Relaxed structures from a DFT study of these cases:
- an O vacancy with added F near the interface of Si4O5N2 on Si(001)
- an O vacancy near the interface of Si4O5N2 on Si(001)

They can include metastable forms and reference structures, such as a clean host or a free molecule. Learned potentials proposed many of the starting structures, and made any amorphous part.

A periodic cell (FH6N22O53Si154, net moment 1 μB), relaxed in r2SCAN:
236
Lattice="11.5491 0 0 0 11.5491 0 -0.5436 -0.5228 28.8671" pbc="T T T"
O 10.908 7.324 0.165
O 0.391 11.348 0.311
O 3.301 11.317 0.324
Si 10.298 11.395 0.531
Si 9.296 3.85 0.577
O 5.147 6.024 0.587
Si 4.571 7.537 0.644
Si 4.944 11.254 0.625
Si 2.233 3.573 0.702
Si 5.216 3.288 0.827
Si 9.463 7.453 1.007
Si 2.274 7.586 1.019
Si 1.846 11.35 1.124
Si 9.562 1.784 1.805
O 5.572 8.077 1.811
Si 5.476 5.242 2.035
Si 1.805 5.533 2.046
Si 9.548 9.57 1.985
Si 5.491 1.456 2.129
Si 1.849 1.821 2.244
Si 9.372 5.519 2.232
Si 5.537 9.661 2.28
Si 1.815 9.419 2.379
Si 7.587 1.711 3.257
Si 11.353 1.848 3.404
Si 11.399 5.549 3.427
Si 7.387 5.605 3.42
Si 7.61 9.646 3.398
Si 3.661 5.559 3.514
Si 11.339 9.44 3.52
Si 3.708 1.71 3.633
Si 3.692 9.553 3.732
Si 7.493 3.639 4.723
Si 7.493 7.603 4.708
Si 7.581 -0.071 4.818
Si 11.369 3.688 4.849
Si 11.351 7.484 4.813
Si 11.36 11.437 4.777
Si 3.7 3.674 4.909
Si 3.701 7.507 4.876
Si 3.646 11.432 5.048
Si 9.402 7.518 6.135
Si 1.737 3.662 6.215
Si 5.644 3.654 6.205
Si 9.408 3.684 6.154
Si 1.732 7.516 6.178
Si 5.639 7.543 6.186
Si 1.665 11.419 6.24
Si 5.658 11.412 6.22
Si 9.476 11.429 6.189
Si 5.644 5.604 7.538
Si 9.409 5.61 7.531
Si 1.702 9.458 7.521
Si 5.615 9.468 7.548
Si 9.439 9.463 7.504
Si 1.716 1.765 7.595
Si 5.622 1.753 7.586
Si 9.448 1.779 7.564
Si 1.731 5.601 7.552
Si 3.669 1.735 8.9
Si 7.531 1.742 8.936
Si 11.361 1.761 8.946
Si 3.681 5.594 8.877
Si 7.524 5.607 8.938
Si 11.348 5.607 8.908
Si 3.64 9.475 8.853
Si 7.534 9.471 8.904
Si 11.354 9.465 8.893
Si 3.669 3.655 10.24
Si 3.637 7.549 10.199
Si -0.18 -0.181 10.297
Si 3.646 -0.184 10.258
Si 7.515 -0.178 10.31
Si -0.181 3.676 10.281
Si 7.513 3.663 10.271
Si -0.179 7.559 10.252
Si 7.52 7.558 10.266
Si 5.544 -0.182 11.636
Si 1.763 3.638 11.625
Si 9.433 3.625 11.605
Si 5.577 3.659 11.61
Si 1.75 7.526 11.621
Si 5.54 7.606 11.553
Si 9.458 7.575 11.607
Si 1.759 -0.19 11.669
Si 9.45 -0.179 11.665
Si 9.486 5.59 12.835
Si 5.525 5.666 12.828
Si 1.732 1.735 13.048
Si 5.535 1.736 12.997
Si 9.437 1.737 13.037
Si 1.759 5.567 12.95
Si 1.805 9.428 13.036
Si 5.535 9.461 13.026
Si 9.439 9.461 13.043
Si 7.508 5.724 14.018
Si -0.203 5.425 14.244
Si 7.461 1.699 14.339
Si 3.695 5.659 14.304
Si -0.139 9.389 14.348
Si -0.197 1.693 14.433
Si 3.653 1.8 14.436
Si 7.462 9.513 14.372
Si 3.685 9.45 14.523
Si 7.353 3.823 15.289
Si -0.11 7.359 15.515
Si 7.514 7.504 15.55
Si 3.629 3.798 15.748
Si -0.218 -0.285 15.765
Si 3.66 -0.101 15.837
Si -0.237 3.605 15.833
Si 7.449 -0.174 15.852
Si 3.736 7.461 15.868
Si 9.112 3.871 16.741
Si 9.487 7.103 16.739
Si 5.652 4.416 16.806
Si 5.785 6.775 16.94
Si 1.69 6.893 16.942
H 1.627 1.694 17.018
Si 9.425 -0.258 17.093
Si 1.663 0.198 17.066
Si 1.729 4.376 17.072
Si 5.544 -0.06 17.289
N 9.312 5.452 17.405
O 8.366 2.756 17.757
O 1.391 7.874 18.241
O 5.362 10.095 18.196
O 6.093 3.919 18.348
N 5.726 1.315 18.421
N 9.762 7.693 18.373
O 9.457 10.356 18.449
O 6.308 6.98 18.489
Si 6.98 2.573 18.591
O 2.038 3.707 18.555
F 10.456 1.737 18.839
Si 9.726 6.062 18.931
Si 1.889 -0.001 19.412
Si 9.374 9.013 19.368
O 11.161 5.508 19.457
N 3.609 -0.066 19.611
O 3.434 8.695 19.585
Si 4.452 9.961 19.556
Si 1.824 8.415 19.7
Si 4.622 1.34 19.794
Si 7.157 7.093 19.869
N 7.804 8.703 19.991
N 1.194 1.544 20.112
O 7.516 2.3 20.091
Si 2.047 3.108 20.063
N 8.515 5.967 20.115
N 1.224 10.036 20.079
Si 11.047 1.522 20.293
N 3.613 2.591 20.579
O 1.363 7.158 20.702
O 10.363 9.112 20.708
O 7.636 -0.295 20.84
O 10.637 0.076 20.839
Si 0.469 5.747 20.823
O 5.44 9.751 20.816
H 6.165 6.868 20.921
O 1.4 4.368 20.968
Si 7.043 9.768 21.075
Si 7.134 1.198 21.238
O 10.348 2.622 21.232
Si -0.103 10.256 21.152
N 5.455 1.174 21.344
Si 9.022 5.69 21.727
N 10.761 5.884 22.033
H 3.001 0.56 22.076
Si 3.977 1.651 22.079
O 8.573 4.222 22.25
Si 9.245 2.77 22.427
O 8.04 1.683 22.485
O 8.119 6.752 22.548
O 7.325 9.296 22.611
O 0.496 10.435 22.659
Si 7.232 7.845 23.323
O 5.645 7.449 23.364
O 4.008 2.079 23.654
Si 10.966 6.186 23.724
O 10.034 2.608 23.804
H 1.226 4.713 23.765
O 10.814 7.773 24.067
Si 0.975 10.948 24.151
O 2.476 0.013 24.347
H 7.063 4.43 24.318
N 0.861 5.477 24.32
O 3.224 8.117 24.321
O 9.647 5.571 24.462
O -0.005 0.605 24.589
Si 4.701 7.53 24.679
Si 3.579 1.077 24.911
N 7.831 7.772 24.927
Si 10.466 1.707 25.058
N 0.87 9.533 25.11
N 7.109 4.976 25.167
Si 8.383 6.112 25.323
Si 10.903 8.787 25.339
O 4.886 0.271 25.427
O 4.596 6.043 25.363
O 9.781 9.943 25.432
Si 2.19 8.542 25.521
O 9.215 0.944 25.739
N 5.366 8.631 25.82
Si 1.351 5.581 25.975
Si 7.045 8.845 26.042
N 7.259 10.566 26.025
O 3.027 1.993 26.125
O -0.474 2.769 26.087
Si 5.73 5.165 26.163
O 1.799 7.118 26.197
Si 8.887 11.008 26.286
O 2.48 4.509 26.423
O 2.952 9.418 26.634
Si 5.916 -0.072 26.653
O 10.879 7.945 26.715
N 5.099 3.693 26.794
N 8.868 6.182 26.947
Si 3.405 3.315 27.025
N 0.012 5.293 27.027
Si 4.437 9.115 27.168
O 6.474 1.309 27.292
Si -0.368 3.661 27.415
O 6.289 6.05 27.416
Si 10.456 6.544 27.429
O 7.437 8.396 27.56
Si 6.085 2.767 27.921
N 5.092 10.544 27.883
O 9.195 10.932 27.876
Si 7.62 6.811 27.953
O 4.338 7.892 28.204
O 0.73 2.874 28.277
O 9.902 3.662 28.365
O 7.451 3.447 28.454
H 1.213 7.296 28.529
N 3.207 2.995 28.739

A periodic cell (FH6N22O53Si154, charge +1), relaxed in r2SCAN:
236
Lattice="11.5491 0 0 0 11.5491 0 -0.5436 -0.5228 28.8671" pbc="T T T"
O 10.902 7.312 0.176
O 0.385 11.349 0.31
O 3.295 11.32 0.329
Si 10.291 11.407 0.519
Si 9.287 3.848 0.585
O 5.142 6.022 0.593
Si 4.937 11.251 0.63
Si 2.212 3.562 0.683
Si 4.562 7.533 0.653
Si 5.205 3.283 0.831
Si 9.455 7.449 1.015
Si 2.264 7.584 1.018
Si 1.838 11.348 1.125
Si 9.551 1.786 1.813
O 5.552 8.071 1.832
Si 5.466 5.237 2.039
Si 1.789 5.526 2.035
Si 9.538 9.576 1.975
Si 5.481 1.454 2.137
Si 1.835 1.821 2.241
Si 9.361 5.517 2.24
Si 5.525 9.659 2.286
Si 1.806 9.417 2.379
Si 7.576 1.714 3.264
Si 11.343 1.852 3.409
Si 7.375 5.605 3.426
Si 11.391 5.551 3.428
Si 7.603 9.648 3.396
Si 3.644 5.557 3.51
Si 11.328 9.445 3.516
Si 3.693 1.714 3.633
Si 3.679 9.557 3.736
Si 7.482 3.642 4.731
Si 7.483 7.607 4.708
Si 7.571 -0.071 4.82
Si 11.341 7.488 4.811
Si 11.35 11.44 4.779
Si 3.688 3.678 4.911
Si 11.362 3.693 4.855
Si 3.688 7.507 4.873
Si 3.632 11.437 5.05
Si 9.393 7.522 6.134
Si 1.731 3.669 6.224
Si 5.63 3.661 6.211
Si 9.399 3.689 6.158
Si 1.722 7.522 6.177
Si 5.626 7.548 6.184
Si 1.654 11.424 6.244
Si 5.646 11.416 6.22
Si 9.466 11.432 6.19
Si 5.631 5.615 7.543
Si 9.401 5.617 7.534
Si 1.693 9.463 7.522
Si 5.602 9.472 7.548
Si 9.43 9.467 7.505
Si 1.707 1.769 7.599
Si 5.61 1.757 7.588
Si 9.439 1.782 7.565
Si 1.726 5.613 7.56
Si 3.66 1.741 8.906
Si 7.52 1.749 8.936
Si 11.351 1.768 8.947
Si 3.674 5.614 8.895
Si 7.514 5.615 8.939
Si 11.34 5.616 8.91
Si 3.629 9.482 8.857
Si 7.522 9.475 8.902
Si 11.345 9.469 8.892
Si 3.661 3.664 10.242
Si 3.631 7.575 10.227
Si -0.186 -0.176 10.295
Si 3.635 -0.181 10.264
Si 7.503 -0.173 10.306
Si -0.188 3.684 10.281
Si 7.501 3.67 10.268
Si -0.186 7.568 10.256
Si 7.509 7.567 10.268
Si 5.537 -0.174 11.64
Si 1.755 3.649 11.624
Si 9.423 3.638 11.599
Si 5.568 3.674 11.61
Si 1.73 7.536 11.644
Si 5.547 7.623 11.579
Si 9.45 7.576 11.604
Si 1.747 -0.184 11.676
Si 9.441 -0.172 11.655
Si 9.477 5.597 12.838
Si 5.516 5.674 12.841
Si 1.733 1.745 13.045
Si 5.517 1.748 12.992
Si 9.43 1.744 13.021
Si 1.752 5.571 12.96
Si 9.431 9.47 13.033
Si 1.793 9.445 13.063
Si 5.535 9.489 13.057
Si 7.502 5.734 14.021
Si -0.213 5.424 14.245
Si 7.454 1.731 14.314
Si 3.686 5.66 14.317
Si -0.207 1.727 14.413
Si 3.645 1.809 14.443
Si -0.176 9.371 14.363
Si 7.491 9.512 14.4
Si 3.678 9.445 14.542
Si 7.342 3.836 15.293
Si -0.127 7.341 15.537
Si 7.504 7.497 15.575
Si -0.171 -0.245 15.752
Si 3.654 -0.101 15.832
Si -0.245 3.611 15.842
Si 3.619 3.8 15.763
Si 7.403 -0.112 15.863
Si 3.723 7.457 15.886
Si 9.096 3.839 16.747
Si 5.645 4.415 16.812
Si 9.471 7.059 16.757
H 1.626 1.685 17.035
Si 5.769 6.772 16.961
Si 1.679 6.888 16.96
Si 9.424 11.116 17.015
Si 1.683 0.189 17.091
Si 1.719 4.374 17.088
Si 5.505 -0.062 17.318
N 9.292 5.414 17.429
O 8.359 2.668 17.731
O 5.348 10.086 18.207
O 6.117 3.913 18.343
O 1.37 7.872 18.252
N 5.693 1.313 18.428
N 9.752 7.661 18.385
O 9.44 10.301 18.399
O 6.292 6.966 18.508
Si 6.967 2.549 18.59
O 2.011 3.695 18.566
F 10.403 1.459 18.754
Si 9.711 6.03 18.954
Si 1.873 -0.025 19.432
Si 9.362 8.964 19.392
O 11.15 5.485 19.468
N 3.592 -0.082 19.618
O 3.42 8.679 19.592
Si 4.437 9.944 19.572
Si 1.811 8.396 19.715
Si 4.593 1.333 19.809
Si 7.14 7.071 19.89
N 7.789 8.688 19.996
N 1.145 1.523 20.083
O 7.499 2.28 20.086
Si 2.009 3.088 20.073
N 8.499 5.95 20.132
N 1.206 10.018 20.095
Si 10.995 1.451 20.245
N 3.572 2.566 20.588
O 1.351 7.137 20.708
O 10.355 9.092 20.71
O 7.612 -0.307 20.826
Si 0.453 5.729 20.84
O 5.427 9.733 20.826
O 10.612 0.04 20.889
H 6.146 6.856 20.941
O 1.372 4.342 20.982
O 10.259 2.6 21.09
Si 7.03 9.755 21.088
Si 7.113 1.184 21.242
Si -0.108 10.229 21.188
N 5.433 1.17 21.348
Si 9.012 5.676 21.749
N 10.75 5.876 22.044
H 2.981 0.54 22.085
Si 3.953 1.635 22.096
O 8.576 4.199 22.253
Si 9.246 2.743 22.377
O 8.031 1.668 22.477
O 8.102 6.741 22.552
O 7.327 9.286 22.616
O 0.499 10.41 22.683
Si 7.225 7.836 23.34
O 5.638 7.449 23.372
O 3.992 2.065 23.664
O 10.116 2.545 23.7
Si 10.959 6.176 23.74
H 1.199 4.684 23.787
O 10.806 7.764 24.077
Si 0.985 10.927 24.179
H 7.061 4.407 24.334
N 0.855 5.468 24.327
O 3.219 8.11 24.334
O 2.49 -0.018 24.355
O 9.634 5.557 24.461
O 0.022 0.591 24.626
Si 4.697 7.524 24.692
Si 3.578 1.06 24.926
N 7.83 7.762 24.938
Si 10.469 1.696 25.023
N 0.869 9.514 25.13
N 7.102 4.966 25.174
Si 8.376 6.098 25.335
O 4.894 0.267 25.433
O 4.591 6.035 25.369
Si 10.898 8.776 25.353
O 9.779 9.935 25.434
Si 2.189 8.527 25.54
O 9.196 0.938 25.668
N 5.366 8.625 25.831
Si 1.345 5.568 25.985
N 7.258 10.559 26.031
O 3.02 1.976 26.134
O 11.014 2.789 26.056
Si 7.045 8.838 26.053
Si 5.723 5.156 26.171
O 1.797 7.103 26.211
Si 8.884 11.015 26.268
O 2.474 4.493 26.42
Si 5.918 -0.077 26.664
O 10.87 7.934 26.727
O 2.95 9.405 26.65
N 5.093 3.683 26.799
Si 3.399 3.303 27.029
N 0.005 5.281 27.034
N 8.863 6.167 26.957
Si 4.438 9.109 27.179
O 6.478 1.304 27.301
Si -0.386 3.648 27.405
O 6.282 6.045 27.421
Si 10.451 6.532 27.441
O 7.44 8.389 27.569
Si 6.081 2.761 27.927
N 5.091 10.541 27.891
O 9.204 10.979 27.858
Si 7.614 6.802 27.961
O 0.729 2.85 28.241
O 4.346 7.89 28.219
O 9.905 3.647 28.382
O 7.445 3.447 28.459
H 1.202 7.303 28.53
N 3.197 2.988 28.742

A periodic cell (FH6N22O53Si154, charge +1), relaxed in r2SCAN:
236
Lattice="11.5491 0 0 0 11.5491 0 -0.5436 -0.5228 28.8671" pbc="T T T"
O 10.906 7.322 0.17
O 3.298 11.326 0.342
O 0.386 11.35 0.322
Si 10.29 11.41 0.513
Si 9.29 3.857 0.581
O 5.145 6.027 0.597
Si 4.571 7.54 0.648
Si 4.944 11.261 0.62
Si 2.217 3.569 0.676
Si 5.21 3.29 0.822
Si 9.459 7.454 1.002
Si 2.27 7.59 1.011
Si 1.839 11.353 1.127
Si 9.553 1.79 1.813
O 5.56 8.079 1.83
Si 5.471 5.243 2.039
Si 1.793 5.534 2.038
Si 9.538 9.577 1.978
Si 5.488 1.462 2.135
Si 1.836 1.831 2.245
Si 9.364 5.529 2.24
Si 5.53 9.665 2.289
Si 1.809 9.415 2.385
Si 7.582 1.716 3.262
Si 11.345 1.852 3.406
Si 7.38 5.609 3.424
Si 11.394 5.552 3.424
Si 7.605 9.653 3.401
Si 3.647 5.555 3.507
Si 11.328 9.451 3.516
Si 3.699 1.714 3.627
Si 3.681 9.557 3.737
Si 7.49 3.646 4.726
Si 7.487 7.611 4.712
Si 7.576 -0.065 4.825
Si 11.349 7.49 4.813
Si 11.356 11.44 4.788
Si 3.692 3.678 4.91
Si 11.364 3.696 4.852
Si 3.695 7.504 4.876
Si 3.639 11.437 5.052
Si 9.397 7.523 6.133
Si 1.732 3.664 6.213
Si 5.639 3.661 6.2
Si 9.403 3.689 6.153
Si 1.729 7.518 6.179
Si 5.63 7.547 6.186
Si 1.664 11.422 6.249
Si 5.651 11.421 6.223
Si 9.469 11.434 6.194
Si 5.638 5.609 7.537
Si 9.408 5.613 7.529
Si 1.707 9.458 7.53
Si 5.609 9.475 7.548
Si 9.438 9.466 7.504
Si 1.712 1.773 7.598
Si 5.618 1.769 7.586
Si 9.446 1.787 7.565
Si 1.727 5.601 7.554
Si 7.528 1.747 8.934
Si 3.666 1.758 8.899
Si 11.357 1.764 8.945
Si 3.679 5.596 8.878
Si 7.52 5.61 8.934
Si 11.342 5.609 8.907
Si 3.645 9.477 8.866
Si 7.528 9.471 8.898
Si 11.352 9.465 8.89
Si 3.652 -0.155 10.245
Si 3.641 7.542 10.207
Si -0.18 7.558 10.248
Si -0.178 -0.179 10.289
Si 7.517 -0.175 10.299
Si -0.183 3.677 10.281
Si 3.661 3.67 10.258
Si 7.509 3.668 10.268
Si 7.519 7.559 10.259
Si 5.548 -0.178 11.625
Si 9.429 3.615 11.605
Si 1.746 3.662 11.648
Si 5.581 3.661 11.623
Si 1.748 7.532 11.618
Si 5.551 7.591 11.561
Si 9.455 7.579 11.599
Si 1.766 -0.162 11.651
Si 9.45 -0.195 11.654
Si 9.484 5.589 12.814
Si 5.537 5.659 12.858
Si 5.54 1.735 13.003
Si 9.435 1.717 13.021
Si 1.731 5.595 12.979
Si 1.837 9.452 12.991
Si 5.524 9.467 13.001
Si 9.437 9.455 13.045
Si 1.732 1.748 13.05
Si 7.548 5.694 14.057
Si -0.255 5.476 14.281
Si 3.686 5.664 14.315
Si -0.086 9.427 14.291
Si 7.477 1.626 14.362
Si -0.217 1.691 14.443
Si 3.652 1.794 14.448
Si 7.427 9.467 14.353
Si 3.689 9.442 14.511
Si 7.336 3.763 15.26
Si -0.113 7.431 15.517
Si 7.576 7.475 15.572
Si 3.628 3.798 15.744
Si -0.228 -0.286 15.763
Si 3.648 -0.121 15.834
Si -0.246 3.632 15.795
Si 7.461 -0.247 15.887
Si 3.754 7.461 15.881
Si 9.552 8.07 16.715
Si 9.062 3.693 16.843
Si 5.676 4.413 16.81
Si 1.685 6.93 16.946
Si 9.433 10.454 16.95
H 1.621 1.68 17.001
Si 5.819 6.782 16.952
Si 1.65 0.183 17.067
Si 1.712 4.399 17.077
Si 5.515 -0.112 17.307
N 9.299 5.151 17.508
O 8.246 2.439 17.616
O 1.371 7.904 18.239
O 5.309 10.059 18.221
O 6.13 3.865 18.315
N 5.645 1.269 18.425
N 9.717 7.738 18.415
O 2.006 3.702 18.537
O 6.295 7.003 18.504
Si 6.928 2.463 18.57
O 9.469 10.399 18.616
F 10.383 1.567 18.783
Si 9.682 6.058 18.83
Si 1.837 -0.009 19.418
O 11.15 5.597 19.41
Si 9.351 9.015 19.509
N 3.552 -0.082 19.634
O 3.395 8.687 19.619
Si 4.405 9.952 19.592
Si 1.785 8.422 19.717
Si 4.556 1.325 19.807
Si 7.14 7.096 19.895
N 1.127 1.542 20.072
O 7.482 2.268 20.068
Si 1.984 3.103 20.052
N 8.515 6.017 20.096
N 7.759 8.713 20.06
N 1.164 10.037 20.086
Si 10.973 1.484 20.253
N 3.549 2.586 20.574
O 1.343 7.168 20.71
Si 0.428 5.768 20.791
O 10.336 9.101 20.841
O 7.588 -0.289 20.899
O 10.615 0.082 20.936
O 1.343 4.371 20.936
H 6.134 6.836 20.927
O 5.389 9.764 20.855
O 10.261 2.631 21.126
Si 6.989 9.779 21.133
Si -0.119 10.26 21.214
N 5.404 1.193 21.347
Si 7.088 1.211 21.255
Si 9.013 5.715 21.698
N 10.747 5.894 22.023
H 2.943 0.586 22.098
Si 3.929 1.669 22.088
O 8.567 4.248 22.236
Si 9.224 2.788 22.381
O 7.99 1.733 22.487
O 8.115 6.766 22.548
O 7.274 9.309 22.667
O 0.529 10.434 22.696
Si 7.218 7.836 23.338
O 5.635 7.423 23.379
O 3.985 2.092 23.665
O 10.072 2.579 23.723
H 1.272 4.765 23.736
Si 10.958 6.185 23.713
O 10.811 7.773 24.071
Si 0.987 10.949 24.186
H 7.056 4.424 24.323
N 0.853 5.478 24.319
O 3.216 8.115 24.34
O 2.492 -0.002 24.377
O 9.649 5.568 24.468
O 0.015 0.612 24.627
Si 4.693 7.524 24.69
Si 3.582 1.081 24.92
N 7.827 7.762 24.939
Si 10.455 1.712 25.019
N 0.867 9.532 25.14
N 7.105 4.97 25.173
Si 8.382 6.104 25.324
Si 10.899 8.783 25.341
O 4.899 0.288 25.433
O 4.586 6.041 25.383
O 9.777 9.941 25.428
Si 2.184 8.537 25.541
O 9.191 0.946 25.68
N 5.365 8.63 25.827
Si 1.344 5.579 25.971
Si 7.045 8.841 26.046
N 7.259 10.563 26.034
O 3.025 1.986 26.142
O 11.006 2.791 26.067
Si 5.728 5.164 26.167
O 1.796 7.112 26.217
Si 8.885 11.019 26.261
O 2.474 4.507 26.424
Si 5.922 -0.068 26.656
O 10.865 7.946 26.723
O 2.948 9.41 26.658
N 5.097 3.69 26.8
Si 3.402 3.316 27.02
N 0.007 5.291 27.028
N 8.863 6.17 26.954
Si 4.44 9.116 27.171
O 6.484 1.307 27.309
Si -0.385 3.661 27.4
O 6.283 6.045 27.428
Si 10.45 6.542 27.429
O 7.436 8.395 27.569
Si 6.086 2.768 27.918
N 5.091 10.55 27.887
O 9.208 10.976 27.857
Si 7.615 6.808 27.95
O 0.73 2.863 28.242
O 4.354 7.904 28.223
O 9.917 3.665 28.398
O 7.449 3.451 28.46
H 1.205 7.313 28.525
N 3.201 2.998 28.743

A periodic cell (FH6N22O53Si154, charge -1), relaxed in r2SCAN:
236
Lattice="11.5491 0 0 0 11.5491 0 -0.5436 -0.5228 28.8671" pbc="T T T"
O 10.906 7.36 0.148
O 0.39 11.345 0.323
O 3.297 11.307 0.323
Si 9.297 3.847 0.543
O 5.129 6.029 0.574
Si 4.57 7.548 0.624
Si 4.943 11.255 0.616
Si 10.298 11.357 0.575
Si 5.189 3.287 0.821
Si 2.236 3.599 0.75
Si 9.464 7.464 1
Si 2.281 7.593 1.03
Si 1.847 11.353 1.133
Si 9.574 1.783 1.791
O 5.607 8.089 1.759
Si 5.477 5.245 2.019
Si 9.56 9.555 2.03
Si 5.492 1.457 2.121
Si 1.829 5.551 2.083
Si 9.396 5.515 2.206
Si 1.864 1.82 2.259
Si 5.553 9.661 2.266
Si 1.823 9.424 2.392
Si 7.597 1.71 3.245
Si 11.36 1.841 3.404
Si 11.408 5.547 3.434
Si 7.404 5.596 3.397
Si 7.612 9.638 3.413
Si 3.689 5.566 3.532
Si 11.357 9.427 3.548
Si 3.723 1.701 3.643
Si 3.712 9.546 3.728
Si 7.506 3.635 4.714
Si 7.505 7.588 4.708
Si 7.592 -0.069 4.818
Si 11.379 3.68 4.849
Si 11.366 7.471 4.832
Si 11.372 11.434 4.786
Si 3.718 3.67 4.914
Si 3.722 7.508 4.89
Si 3.666 11.42 5.053
Si 9.412 7.51 6.141
Si 5.664 3.648 6.205
Si 1.75 3.655 6.215
Si 9.418 3.679 6.153
Si 1.75 7.507 6.189
Si 5.66 7.536 6.195
Si 1.683 11.411 6.244
Si 5.676 11.407 6.227
Si 9.485 11.425 6.192
Si 5.662 5.594 7.541
Si 9.423 5.602 7.535
Si 1.717 9.452 7.527
Si 9.452 9.459 7.508
Si 5.639 1.75 7.59
Si 1.733 1.758 7.598
Si 9.461 1.775 7.567
Si 1.748 5.59 7.557
Si 5.637 9.463 7.554
Si 3.686 1.728 8.905
Si 7.546 1.736 8.944
Si 11.376 1.754 8.948
Si 3.7 5.58 8.877
Si 7.54 5.601 8.944
Si 11.363 5.601 8.912
Si 3.659 9.467 8.856
Si 7.552 9.467 8.914
Si 11.367 9.46 8.898
Si 3.685 3.647 10.247
Si 3.659 7.534 10.193
Si -0.166 -0.186 10.304
Si 7.534 -0.183 10.32
Si -0.165 3.669 10.284
Si 7.528 3.657 10.277
Si -0.164 7.554 10.257
Si 7.538 7.551 10.272
Si 3.666 11.356 10.263
Si 5.562 -0.191 11.645
Si 1.776 3.626 11.631
Si 9.449 3.616 11.61
Si 5.592 3.651 11.616
Si 1.776 7.519 11.613
Si 5.558 7.606 11.554
Si 9.475 7.575 11.615
Si 1.778 -0.2 11.672
Si 9.467 -0.185 11.678
Si 9.501 5.585 12.836
Si 5.544 5.664 12.826
Si 1.77 5.563 12.946
Si 5.556 1.729 13.005
Si 9.452 1.734 13.048
Si 1.827 9.412 13.03
Si 5.57 9.454 13.04
Si 1.739 1.722 13.057
Si 9.458 9.454 13.058
Si 7.524 5.726 14.023
Si -0.189 5.42 14.248
Si 3.708 5.655 14.296
Si -0.105 9.404 14.345
Si -0.183 1.656 14.447
Si 7.476 1.677 14.352
Si 3.668 1.784 14.433
Si 7.488 9.543 14.402
Si 3.706 9.453 14.518
Si 7.366 3.813 15.278
Si -0.095 7.367 15.5
Si 7.537 7.513 15.549
Si 3.644 3.79 15.733
Si 3.682 -0.107 15.846
Si -0.223 3.585 15.823
Si -0.29 11.242 15.792
Si 7.579 -0.16 15.897
Si 3.751 7.459 15.858
Si 9.13 3.873 16.724
Si 9.511 7.107 16.742
Si 5.664 4.403 16.802
Si 5.801 6.763 16.923
Si 1.702 6.886 16.926
Si 1.646 0.186 17.029
H 1.63 1.686 16.992
Si 1.743 4.37 17.055
Si 5.604 -0.067 17.261
Si 9.49 0.007 17.33
N 9.335 5.45 17.386
O 8.362 2.816 17.763
O 1.4 7.857 18.234
O 5.384 10.094 18.186
N 5.753 1.308 18.414
O 6.079 3.909 18.353
N 9.777 7.661 18.389
O 9.406 10.273 18.4
O 2.081 3.721 18.544
O 6.307 6.955 18.482
Si 6.995 2.575 18.594
Si 9.731 6.033 18.923
F 10.487 2.423 19.166
Si 1.893 0.011 19.377
Si 9.36 8.993 19.351
O 11.167 5.488 19.459
Si 4.458 9.964 19.533
N 3.616 -0.064 19.596
O 3.437 8.698 19.568
Si 1.826 8.42 19.685
Si 4.643 1.33 19.774
Si 7.154 7.056 19.859
Si 2.086 3.118 20.047
N 7.799 8.658 19.998
N 1.234 1.56 20.113
O 7.546 2.287 20.092
N 8.513 5.927 20.105
N 1.229 10.039 20.055
Si 11.104 1.635 20.389
O 10.633 0.114 20.588
N 3.651 2.599 20.568
O 1.362 7.163 20.697
O 10.34 9.141 20.702
O 7.648 -0.323 20.835
Si 0.479 5.747 20.812
O 5.437 9.744 20.803
H 6.162 6.815 20.91
O 1.422 4.374 20.959
Si 7.041 9.744 21.057
Si -0.136 10.312 21.06
Si 7.155 1.176 21.223
N 5.475 1.16 21.331
O 10.549 2.462 21.66
Si 9.022 5.653 21.712
N 10.761 5.878 22.024
H 3.028 0.559 22.066
Si 4.002 1.651 22.058
O 8.609 4.171 22.225
O 8.039 1.638 22.497
Si 9.236 2.729 22.574
O 8.105 6.7 22.552
O 7.315 9.27 22.598
O 0.418 10.556 22.588
Si 7.222 7.818 23.301
O 5.631 7.428 23.351
O 4.015 2.091 23.637
Si 10.954 6.195 23.708
H 1.221 4.731 23.754
O 10.791 7.784 24.046
O 9.753 2.669 24.082
Si 0.913 11.005 24.092
O 2.41 0.079 24.324
H 7.068 4.406 24.346
N 0.849 5.489 24.312
O 3.212 8.128 24.287
O -0.099 0.639 24.538
O 9.643 5.583 24.465
Si 4.686 7.536 24.66
Si 3.553 1.103 24.888
N 7.81 7.774 24.913
N 0.846 9.566 25.036
Si 10.438 1.72 25.172
N 7.1 4.984 25.174
Si 8.374 6.123 25.316
Si 10.888 8.806 25.307
O 4.846 0.271 25.416
O 4.583 6.058 25.366
O 9.759 9.954 25.436
Si 2.167 8.575 25.47
N 5.343 8.65 25.795
O 9.284 0.939 25.989
Si 1.338 5.608 25.964
Si 7.022 8.855 26.019
N 7.248 10.581 26.022
O 3.014 2.024 26.108
O -0.33 2.752 26.116
Si 5.719 5.18 26.165
O 1.779 7.153 26.162
O 2.464 4.538 26.434
Si 8.879 10.973 26.359
Si 5.891 -0.062 26.635
O 2.928 9.45 26.587
O 10.881 7.969 26.69
N 5.082 3.711 26.795
N 8.86 6.214 26.94
Si 3.388 3.336 27.021
N 0.002 5.319 27.02
Si 4.405 9.131 27.14
O 6.446 1.321 27.273
Si -0.366 3.687 27.421
O 6.28 6.061 27.421
Si 10.449 6.577 27.413
O 7.402 8.409 27.543
Si 6.055 2.771 27.919
Si 7.61 6.833 27.947
N 5.07 10.55 27.865
O 9.148 10.768 27.942
O 9.817 3.652 28.241
O 4.29 7.901 28.168
O 0.657 2.935 28.392
O 7.402 3.449 28.493
H 1.215 7.284 28.537
N 3.178 3.001 28.732
